DFT results

crystal & space group & method & result \\
\hline
Tl2Ce2NpS6 & No. 12 & r²SCAN+rVV10 & μ_0M_s 0.18 T \\
K2SrBe2F8 & No. 166 & r²SCAN shifted to the HSE06 gap & direct absorption onset at α = 1 μm⁻¹ 9.78 eV; calculated E_onset − Eg 0.09 eV; direct absorption onset at α = 10 μm⁻¹ 10.35 eV; optical absorption coefficient for vertical transitions at a wavelength of 589 nm 0.00 per μm; maximum theoretical PV efficiency for a 0.5-micrometer-thick absorber (direct absorption only) 0.0 % \\
RhPd3Pt4 & No. 139 & r²SCAN & formation energy -0.02 eV atom⁻¹ \\
Rh2TiAl & No. 139 & r²SCAN & main component Vzz of the EFG tensor at Al -0.09 ×10²¹ V/m²; asymmetry parameter of the electric field gradient at Al 0.00; Al quadrupolar coupling constant CQ (absolute value) 0.333 MHz; highest Al NQR frequency 0.100 MHz \\